First-principles data

* wurtzite AlN (P63mc), Y on Al's site next to a vacancy of N, charge -1, spin 1, about Cs symmetry, nucleus: Al with 3 N at 1.90 to 1.95 Å, 2.91 Å from the atom with the most spin, mean of 2 alike: DFT-HSE06 (remark: the ground state is unsure; the isotropic part lacks core polarization) ²⁷Al isotropic hyperfine coupling constant 152 MHz, ²⁷Al anisotropic hyperfine constant b (A∥ = a + 2b) 9.11 MHz